First-principles data

1. SiH4 on Mo3Si(110) with Si termination and an Br precoverage of 7.4 per nm², 1.35 nm² cell: rev-vdW-DF2 (remark: this method missed its lab check on clean surfaces; it binds differently on the clean surface) adsorption energy penalty vs. the clean surface (positive = weaker binding) 1.21 eV
2. MgZnO2 (Pmc21) with H on 3.12% of the O sites (1.3×10²¹ cm⁻³), ordered alloy, periodic array of neutral dopants, site beside 2 Mg and 2 Zn, at the undoped r2SCAN lattice, site symmetry m, no spin-orbit coupling: HSE06 on r2SCAN geometries (remark: this method missed its lab check; another form is close in energy, and other methods may prefer it) ΔE_BM (pristine host, rigid-band model, equal electron density) 1.117 eV, optical effective mass m*_opt from rigidly filling the undoped host's conduction band with as many electrons 0.488 m_0, unscreened plasma frequency ħω_p (rigid-band model of the undoped host, same electron density) 1.93 eV
3. N_O-H complex near the a-Al2O3/a-InGaZn4O7 interface, 2.2 Å into the amorphous InGaZn4O7 from interface 1: TASK (remark: one site in one model; a metastable level in HSE06; the glass itself may hold the carrier; the passivant doesn't stay bonded at the defect; its depth differs with its charge; the same calculation in HSE06 missed its lab check) (+1/0) charge transition level above the VBM of amorphous InGaZn4O7 0.38 eV
4. [Ce(C3H6NO3)(H2O)6]²⁺(aq), capped square antiprismatic, doublet, ligand bound by 1 alcohol OH, 1 amine N and 1 carboxyl O, protonated at coordinated alcohol O; ligand, in any protonation state: L-serinate: B3LYP-D4/C-PCM with no outer waters largest harmonic wavenumber 3841 cm^-1
5. a-ZrO2/a-Al2O3 stack, O atom (bonded to 3 Zr at 2.12 to 2.21 Å; 1.9 Å from the defect's centre; 3.3 Å into the amorphous ZrO2 from the interface) at an O vacancy (charge 0; 4.2 Å into the amorphous ZrO2 from the interface) in a stack: r2SCAN ΔSCF on HSE06 geometries (remark: atoms' shifts narrowly missed their lab check; one small model of the interface; includes a wider rearrangement of the stack) XPS binding-energy shift of O 1s from the same atom's defect-free value -0.45 eV
6. hydroxylated anatase TiO2(001) slab with 4.7 terminally bound OH per nm² of surface, surface Ti atom (bonded to 5 O, and to O of the adsorbate; 1.5 Å below the adsorbate-free surface's top heavy atom) beside intact adsorbed EtCOOH, coverage 0.78 per nm²: r2SCAN ΔSCF on r2SCAN+rVV10 geometries (remark: the real surface's full reconstruction is left out; its calibration, in a metal, may not carry over; less sure for a transition metal in a compound) Ti 2p3/2 core ionization energy (relative to the vacuum level of the surface with no adsorbate, calibrated using one experimental peak) 463.69 eV
7. rhombohedral perovskite LaAlO3, Ag interstitial (Ag_{i}): HSE06 (remark: a lower state may be missing; less sure for a partly filled d or f shell; r2SCAN misplaces the host's 4f levels; the host's gap may be too narrow; this method missed its lab check) (2+/3+) CTL above the VBM 0.97 eV, (2+/3+) CTL below the CBM 4.51 eV, (+/2+) CTL above the VBM 1.58 eV, (+/2+) CTL below the CBM 3.90 eV
8. β-Ga2O3, Zn replacing Ga (Zn_{Ga}), on the Ga site with 4 O neighbours at a mean 1.84 Å, net spin 2 μB at charge +1 and 1 μB at charge 0, in a metastable form at charge 0: HISS (remark: from an extrapolated curve; such barriers missed their lab check, and real ones can be far lower) classical e⁻ capture barrier (CCD curve crossing, q_initial = +1) 1.05 eV
9. 3C-SiC (space group F-43m), Ni on Si's site, 3C polytype, charge -1, spin 3/2, about Td symmetry, nucleus: Ni with 4 C at 1.98 Å, part of the defect and with the most spin: DD-PBE0 on HSE06 geometries (remark: not checked against measurements) nuclear quadrupole coupling constant e²qQ/h of ⁶¹Ni 0.00 MHz
10. Ag monomer on Au(111): transition-state theory on r2SCAN+rVV10 (remark: this method missed its lab check on barriers) jump rate per path along the easiest diffusion direction at 25 °C 5.3e+10 s⁻¹
11. trimethylsilylated α-cristobalite SiO2(101) (2.4 OSiMe3/nm², 2.4 OH/nm²), intact adsorbed BuOH, coverage 0.61 per nm²: r2SCAN on r2SCAN+rVV10 geometries (remark: one of several forms of this termination) vacuum-level shift upon adsorption (vs. the adsorbate-free surface) -0.04 eV
12. a-Al2O3 functionalized with OH at 7.2 groups/nm², Zn atom (in C2H5Zn; bonded to C, and to 2 O of the surface) of the adsorbed product of the step O-H* + ZnEt2 → O-ZnEt* + C2H6, coverage 0.90 per nm²: r2SCAN ΔSCF on r2SCAN+rVV10 geometries (remark: its lab check passed, but had no case like this; one small patch, and a learned potential made the glass; the surface is metastable, as it has a lower form; its calibration, in a metal, may not carry over; the product may have lower forms) Zn 2p3/2 core ionization energy (relative to the vacuum level of the surface with no adsorbate, calibrated using one experimental peak) 1027.68 eV
13. Hf0.5Zr0.5O2:Ca (Pca2₁, 6.25% cation-site substitution, 3.12% of O sites vacant for charge balance), (111) film at 0% biaxial strain, one quasi-random Hf15Zr15Ca2O62 cell, uniform polarization reversal through the tetragonal structure: HSE06 on r2SCAN+rVV10 geometries (remark: the tetragonal structure is distorted) calculated E_gap (at the transition state) 5.28 eV
14. monoclinic ZrO2 (space group P21/c), N on O's site next to N on O's site, in its lowest form at each charge: HSE06 (remark: the spin is unsure; the supercell may bias an open shell's anisotropy; not checked against measurements) rate of change of the formation energy with equibiaxial tensile strain in (001), charge +2, Fermi level at the top of the valence band -23 meV/%, dE_f/dε (uniaxial stress ∥ [100], tensile ε > 0, q = +2, E_F = E_VBM) 12 meV/%
15. wet-etch step in which aqueous OH⁻ breaks the Si-O bond of the SiO2 cluster model Si(OSiH3)F2-OSiH3, 6 further explicit waters, etchant at 1 mol/L, a second alternative to the lowest path found, associative path: r2SCAN-D4/SMD//B3LYP-D4 (remark: this method missed its lab check) maximum Gibbs energy rise from the reactants or any minimum to a later transition state at 25 °C 59.6 kJ mol⁻¹
16. gaseous InF3(CO), name: carbonyltrifluoroindium: ωB97M-V//ωB97X-D3(BJ) (remark: not checked against measurements) AEA (anion consists of loosely bound fragments) 2.13 eV, VDE of the anion (dissociated into weakly bound fragments) 3.66 eV